With RPBE ΔSCF on r2SCAN+rVV10 geometries, we obtain for a surface Pd atom (bonded to 9 Pd, and to Si of the adsorbate; 0.1 Å above the adsorbate-free surface's top heavy atom; Pd-Pd 2.73 to 2.80 Å, Pd-adsorbate Si 2.61 Å) beside reacted SiH2Cl2 (split into Cl2Si (on Pd) and 2 × H (on Pd)) on bare Pd(111) surface (surface concentration Γ = 0.95 nm⁻²) (remark: its lab check passed, but had no case like this; other products may be lower) a Pd 3d5/2 BE (vs. EF, one-point calibration to experiment) of 335.08 eV and a ΔEB(Pd 3d5/2) relative to the substrate line of -0.01 eV.